r2SCAN + SOC run on CsCu2Sc3Te6 [C2/m], holes (remark: The undoped crystal's own electrons and holes change the coefficient by 10 μV/K or more up to 10¹⁹ per cm³ at 300 K, up to 10¹⁹ at 600 K and up to 10²⁰ at 900 K, and the second set's often at heavier doping and lower temperature too. Those values hang on the gap, and on giving electrons and holes the same relaxation time. r2SCAN usually makes a gap too narrow. HSE06 gives these bands a gap of 0.47 eV) finished: Seebeck coefficient α for a doping density of 1e+18/cm³ at 300 K = 91 uV/K, Seebeck coefficient α for a doping density of 1e+19/cm³ at 300 K = 148 uV/K, Seebeck coefficient α for a doping density of 1e+20/cm³ at 300 K = 51 uV/K
r2SCAN + SOC run on Sn2SiS4 [P21/c], electron transport finished: Seebeck coefficient α for a doping density of 1e+18/cm³ at 300 K = -589 uV/K, Seebeck coefficient α for a doping density of 1e+19/cm³ at 300 K = -392 uV/K, Seebeck coefficient α for a doping density of 1e+20/cm³ at 300 K = -202 uV/K, Seebeck coefficient α for a doping density of 1e+21/cm³ at 300 K = -59 uV/K
HSE06 + SOC run on ilmenite-type calcium tin oxide, electron transport finished: Seebeck coefficient α for a doping density of 1e+18/cm³ at 300 K = -371 uV/K, Seebeck coefficient α for a doping density of 1e+19/cm³ at 300 K = -183 uV/K, Seebeck coefficient α for a doping density of 1e+20/cm³ at 300 K = -54 uV/K
HSE06 + SOC run on Ca4Te2SeS [P2/m], electron transport finished: Seebeck coefficient α for a doping density of 1e+18/cm³ at 300 K = -484 uV/K, Seebeck coefficient α for a doping density of 1e+19/cm³ at 300 K = -289 uV/K, Seebeck coefficient α for a doping density of 1e+20/cm³ at 300 K = -118 uV/K, Seebeck coefficient α for a doping density of 1e+21/cm³ at 300 K = -29 uV/K
HSE06 + SOC run on Sr2C3 [Fdd2], electron transport finished: Seebeck coefficient α for a doping density of 1e+18/cm³ at 300 K = -641 uV/K, Seebeck coefficient α for a doping density of 1e+19/cm³ at 300 K = -443 uV/K, Seebeck coefficient α for a doping density of 1e+20/cm³ at 300 K = -250 uV/K, Seebeck coefficient α for a doping density of 1e+21/cm³ at 300 K = -80 uV/K
r2SCAN + SOC run on Ag5AsSe4 [P1], electron transport (remark: The undoped crystal's own electrons and holes change the coefficient by 10 μV/K or more up to 10¹⁸ per cm³ at 900 K, and the second set's often at heavier doping and lower temperature too. Those values hang on the gap, and on giving electrons and holes the same relaxation time. r2SCAN usually makes a gap too narrow. HSE06 gives these bands a gap of 1.52 eV) finished: Seebeck coefficient α for a doping density of 1e+18/cm³ at 300 K = -456 uV/K, Seebeck coefficient α for a doping density of 1e+19/cm³ at 300 K = -263 uV/K, Seebeck coefficient α for a doping density of 1e+20/cm³ at 300 K = -105 uV/K, Seebeck coefficient α for a doping density of 1e+21/cm³ at 300 K = -53 uV/K
HSE run on CsHoS2 [R-3m], electrons finished: Seebeck coefficient α for a doping density of 1e+18/cm³ at 300 K = -507 uV/K, Seebeck coefficient α for a doping density of 1e+19/cm³ at 300 K = -311 uV/K, Seebeck coefficient α for a doping density of 1e+20/cm³ at 300 K = -134 uV/K, Seebeck coefficient α for a doping density of 1e+21/cm³ at 300 K = -35 uV/K
r2SCAN + SOC run on SrAsF7 [P-1], electron transport finished: Seebeck coefficient α for a doping density of 1e+18/cm³ at 300 K = -493 uV/K, Seebeck coefficient α for a doping density of 1e+19/cm³ at 300 K = -297 uV/K, Seebeck coefficient α for a doping density of 1e+20/cm³ at 300 K = -124 uV/K, Seebeck coefficient α for a doping density of 1e+21/cm³ at 300 K = -33 uV/K
r2SCAN + SOC run on CsSbS2 [P21/c], holes in the valence band finished: Seebeck coefficient α for a doping density of 1e+18/cm³ at 300 K = 700 uV/K, Seebeck coefficient α for a doping density of 1e+19/cm³ at 300 K = 502 uV/K, Seebeck coefficient α for a doping density of 1e+20/cm³ at 300 K = 310 uV/K, Seebeck coefficient α for a doping density of 1e+21/cm³ at 300 K = 133 uV/K
r2SCAN + SOC run on ZnNdAsO [P4/nmm], holes in the valence band (remark: The undoped crystal's own electrons and holes change the coefficient by 10 μV/K or more up to 10¹⁸ per cm³ at 900 K, and the second set's often at heavier doping and lower temperature too. Those values hang on the gap, and on giving electrons and holes the same relaxation time. r2SCAN usually makes a gap too narrow. In the DFT code and without spin-orbit coupling, HSE06 gives these bands a gap of 1.61 eV) finished: Seebeck coefficient α for a doping density of 1e+18/cm³ at 300 K = 470 uV/K, Seebeck coefficient α for a doping density of 1e+19/cm³ at 300 K = 284 uV/K, Seebeck coefficient α for a doping density of 1e+20/cm³ at 300 K = 148 uV/K, Seebeck coefficient α for a doping density of 1e+21/cm³ at 300 K = 47 uV/K
r2SCAN + SOC run on SrCaF4 [R-3m], holes finished: Seebeck coefficient α for a doping density of 1e+18/cm³ at 300 K = 764 uV/K, Seebeck coefficient α for a doping density of 1e+19/cm³ at 300 K = 566 uV/K, Seebeck coefficient α for a doping density of 1e+20/cm³ at 300 K = 368 uV/K, Seebeck coefficient α for a doping density of 1e+21/cm³ at 300 K = 179 uV/K
HSE06 + SOC run on Sr5Si3 [I4/mcm], electron transport finished: Seebeck coefficient α for a doping density of 1e+18/cm³ at 300 K = 41 uV/K, Seebeck coefficient α for a doping density of 1e+19/cm³ at 300 K = 38 uV/K, Seebeck coefficient α for a doping density of 1e+20/cm³ at 300 K = 5 uV/K, Seebeck coefficient α for a doping density of 1e+21/cm³ at 300 K = -27 uV/K
HSE06 + SOC run on InSbSe2 [R-3m], holes in the valence band finished: Seebeck coefficient α for a doping density of 1e+18/cm³ at 300 K = -1 uV/K, Seebeck coefficient α for a doping density of 1e+19/cm³ at 300 K = 13 uV/K, Seebeck coefficient α for a doping density of 1e+20/cm³ at 300 K = 77 uV/K, Seebeck coefficient α for a doping density of 1e+21/cm³ at 300 K = 38 uV/K
r2SCAN + SOC run on VLiCs2S4 [Fddd], holes in the valence band finished: Seebeck coefficient α for a doping density of 1e+18/cm³ at 300 K = 645 uV/K, Seebeck coefficient α for a doping density of 1e+19/cm³ at 300 K = 447 uV/K, Seebeck coefficient α for a doping density of 1e+20/cm³ at 300 K = 253 uV/K, Seebeck coefficient α for a doping density of 1e+21/cm³ at 300 K = 83 uV/K
HSE06 + SOC run on CaZrO3 (calcium zirconium oxide) [R3c], electron transport finished: Seebeck coefficient α for a doping density of 1e+18/cm³ at 300 K = -637 uV/K, Seebeck coefficient α for a doping density of 1e+19/cm³ at 300 K = -440 uV/K, Seebeck coefficient α for a doping density of 1e+20/cm³ at 300 K = -248 uV/K, Seebeck coefficient α for a doping density of 1e+21/cm³ at 300 K = -98 uV/K
r2SCAN + SOC run on zircon-type YAsO4 [I41/amd], electrons finished: Seebeck coefficient α for a doping density of 1e+18/cm³ at 300 K = -400 uV/K, Seebeck coefficient α for a doping density of 1e+19/cm³ at 300 K = -210 uV/K, Seebeck coefficient α for a doping density of 1e+20/cm³ at 300 K = -68 uV/K
HSE06 + SOC run on Al4SiO8 [C2/m], electron transport finished: Seebeck coefficient α for a doping density of 1e+18/cm³ at 300 K = -379 uV/K, Seebeck coefficient α for a doping density of 1e+19/cm³ at 300 K = -190 uV/K, Seebeck coefficient α for a doping density of 1e+20/cm³ at 300 K = -57 uV/K
HSE06 + SOC run on Hg3Cs2Ge2S8 [P-1], electron transport finished: Seebeck coefficient α for a doping density of 1e+18/cm³ at 300 K = -363 uV/K, Seebeck coefficient α for a doping density of 1e+19/cm³ at 300 K = -178 uV/K, Seebeck coefficient α for a doping density of 1e+20/cm³ at 300 K = -54 uV/K, Seebeck coefficient α for a doping density of 1e+21/cm³ at 300 K = -27 uV/K
r2SCAN + SOC run on W2Ba3O9 [R-3m], holes in the valence band finished: Seebeck coefficient α for a doping density of 1e+18/cm³ at 300 K = 782 uV/K, Seebeck coefficient α for a doping density of 1e+19/cm³ at 300 K = 584 uV/K, Seebeck coefficient α for a doping density of 1e+20/cm³ at 300 K = 386 uV/K, Seebeck coefficient α for a doping density of 1e+21/cm³ at 300 K = 190 uV/K
HSE06 + SOC run on CaMgZnF6 [P-31c], electrons finished: Seebeck coefficient α for a doping density of 1e+18/cm³ at 300 K = -417 uV/K, Seebeck coefficient α for a doping density of 1e+19/cm³ at 300 K = -224 uV/K, Seebeck coefficient α for a doping density of 1e+20/cm³ at 300 K = -72 uV/K
r2SCAN + SOC run on Ga7Te10 [R32], holes in the valence band (remark: The undoped crystal's own electrons and holes change the coefficient by 10 μV/K or more up to 10¹⁹ per cm³ at 900 K, and the second set's often at heavier doping and lower temperature too. Those values hang on the gap, and on giving electrons and holes the same relaxation time. r2SCAN usually makes a gap too narrow. In the DFT code and without spin-orbit coupling, HSE06 gives these bands a gap of 1.58 eV) finished: Seebeck coefficient α for a doping density of 1e+18/cm³ at 300 K = 586 uV/K, Seebeck coefficient α for a doping density of 1e+19/cm³ at 300 K = 389 uV/K, Seebeck coefficient α for a doping density of 1e+20/cm³ at 300 K = 197 uV/K, Seebeck coefficient α for a doping density of 1e+21/cm³ at 300 K = 16 uV/K
HSE06 + SOC run on SnGa2CaO6 [R-3], electron transport finished: Seebeck coefficient α for a doping density of 1e+18/cm³ at 300 K = -364 uV/K, Seebeck coefficient α for a doping density of 1e+19/cm³ at 300 K = -178 uV/K, Seebeck coefficient α for a doping density of 1e+20/cm³ at 300 K = -52 uV/K
HSE06 + SOC run on Mo3Zn2O8 [P63mc], holes in the valence band (remark: The holes are so heavy that they may hop rather than move in bands, which the calculation assumes) finished: Seebeck coefficient α for a doping density of 1e+18/cm³ at 300 K = 808 uV/K, Seebeck coefficient α for a doping density of 1e+19/cm³ at 300 K = 610 uV/K, Seebeck coefficient α for a doping density of 1e+20/cm³ at 300 K = 411 uV/K, Seebeck coefficient α for a doping density of 1e+21/cm³ at 300 K = 211 uV/K
HSE06 + SOC run on BeHgTe2 [Cm], holes in the valence band finished: Seebeck coefficient α for a doping density of 1e+18/cm³ at 300 K = 348 uV/K, Seebeck coefficient α for a doping density of 1e+19/cm³ at 300 K = 170 uV/K, Seebeck coefficient α for a doping density of 1e+20/cm³ at 300 K = 66 uV/K, Seebeck coefficient α for a doping density of 1e+21/cm³ at 300 K = 29 uV/K
r2SCAN + SOC run on SnAu2CaSe4 [I222], holes in the valence band finished: Seebeck coefficient α for a doping density of 1e+18/cm³ at 300 K = 484 uV/K, Seebeck coefficient α for a doping density of 1e+19/cm³ at 300 K = 288 uV/K, Seebeck coefficient α for a doping density of 1e+20/cm³ at 300 K = 113 uV/K, Seebeck coefficient α for a doping density of 1e+21/cm³ at 300 K = 28 uV/K
r2SCAN + SOC run on LaSb3O9 [Cmcm], holes in the valence band finished: Seebeck coefficient α for a doping density of 1e+18/cm³ at 300 K = 636 uV/K, Seebeck coefficient α for a doping density of 1e+19/cm³ at 300 K = 438 uV/K, Seebeck coefficient α for a doping density of 1e+20/cm³ at 300 K = 243 uV/K, Seebeck coefficient α for a doping density of 1e+21/cm³ at 300 K = 67 uV/K
r2SCAN + SOC run on Ba2SrO3 [Immm], holes finished: Seebeck coefficient α for a doping density of 1e+18/cm³ at 300 K = 690 uV/K, Seebeck coefficient α for a doping density of 1e+19/cm³ at 300 K = 492 uV/K, Seebeck coefficient α for a doping density of 1e+20/cm³ at 300 K = 299 uV/K, Seebeck coefficient α for a doping density of 1e+21/cm³ at 300 K = 119 uV/K
HSE06 + SOC run on half-Heusler YNiBi [F-43m], electrons finished: Seebeck coefficient α for a doping density of 1e+18/cm³ at 300 K = -129 uV/K, Seebeck coefficient α for a doping density of 1e+19/cm³ at 300 K = -368 uV/K, Seebeck coefficient α for a doping density of 1e+20/cm³ at 300 K = -193 uV/K, Seebeck coefficient α for a doping density of 1e+21/cm³ at 300 K = -47 uV/K
HSE06 + SOC run on InPO4·H2O [P-1], electrons finished: Seebeck coefficient α for a doping density of 1e+18/cm³ at 300 K = -394 uV/K, Seebeck coefficient α for a doping density of 1e+19/cm³ at 300 K = -204 uV/K, Seebeck coefficient α for a doping density of 1e+20/cm³ at 300 K = -64 uV/K
HSE06 + SOC run on Ge3As2Se6 [R-3m], electron transport finished: Seebeck coefficient α for a doping density of 1e+18/cm³ at 300 K = -510 uV/K, Seebeck coefficient α for a doping density of 1e+19/cm³ at 300 K = -312 uV/K, Seebeck coefficient α for a doping density of 1e+20/cm³ at 300 K = -117 uV/K, Seebeck coefficient α for a doping density of 1e+21/cm³ at 300 K = -45 uV/K
r2SCAN + SOC run on chalcopyrite ZnSnN2 [I-42d], electrons (remark: The undoped crystal's own electrons and holes change the coefficient by 10 μV/K or more up to 10¹⁸ per cm³ at 600 K and up to 10¹⁸ at 900 K, and the second set's often at heavier doping and lower temperature too. Those values hang on the gap, and on giving electrons and holes the same relaxation time. r2SCAN usually makes a gap too narrow. HSE06 gives these bands a gap of 1.18 eV) finished: Seebeck coefficient α for a doping density of 1e+18/cm³ at 300 K = -149 uV/K, Seebeck coefficient α for a doping density of 1e+19/cm³ at 300 K = -51 uV/K
HSE06 + SOC run on BaTi4O9 (barium tetratitanate) [Pmmn], holes in the valence band (remark: The holes are so heavy that they may hop rather than move in bands, which the calculation assumes) finished: Seebeck coefficient α for a doping density of 1e+18/cm³ at 300 K = 754 uV/K, Seebeck coefficient α for a doping density of 1e+19/cm³ at 300 K = 556 uV/K, Seebeck coefficient α for a doping density of 1e+20/cm³ at 300 K = 360 uV/K, Seebeck coefficient α for a doping density of 1e+21/cm³ at 300 K = 178 uV/K